Computed values

crystal, symmetry, theory, result
Zn2GaAl4, R-3m, r2SCAN meta-GGA, "electrons per atom (filled shells, Al 3p) 2.3; band centre from the Fermi level (filled shells, Al 3p) -4.62 eV"
hexagonal Pd6Sb2Se, "P-62m, No. 189", r2SCAN meta-GGA, "electrons per atom (filled shells, Pd 4d) 9.3; band centre from the Fermi level (filled shells, Pd 4d) -3.10 eV; electrons per atom (filled shells, Sb 5s) 1.6; band centre from the Fermi level (filled shells, Sb 5s) -10.30 eV; electrons per atom (filled shells, Sb 5p) 3.2; band centre from the Fermi level (filled shells, Sb 5p) -4.63 eV"
hexagonal Co3Ru, "P-6m2, No. 187", r2SCAN meta-GGA, net magnetic moment 0.00 μB per atom
Fe13Co3, Amm2, r2SCAN meta-GGA, mean Bader charge (Fe) 0.05 e; mean Bader charge (Co) -0.21 e
monoclinic Ca4RuZn, "C2/c, No. 15", r2SCAN meta-GGA, resistivity times mean free path along worst axis 29.0 ×10⁻¹⁶ Ω m²
rhombohedral Mo6S8Sb, "R-3, No. 148", r2SCAN meta-GGA, bulk modulus 85 GPa
tetragonal CrHoO4, "I4122, No. 98", r²SCAN+U, Curie temperature without 4f moments 45 K; mean field temperature without 4f moments 64 K; Curie Weiss temperature without 4f moments 64 K; magnon bandwidth 63 meV; spin wave stiffness 97 meV Å²; exchange stiffness 0.50 pJ/m
hexagonal Al3PZr5, "P63/mcm, No. 193", r2SCAN meta-GGA, shear modulus 65.1 GPa; Young's modulus 163 GPa; Poisson ratio 0.25; density 5.26 g/cm³; hydrostatic bulk modulus 106 GPa; universal anisotropy index 0.35